Computed values

| formula | space group | method | calculated bandgap energy [eV] |
|---|---|---|---|
| CaCoNiSi2 | Imma, No. 74 | HSE06 | 0.00 |
| Mg4SiGeO8 | F-43m | HSE06 | 5.98 |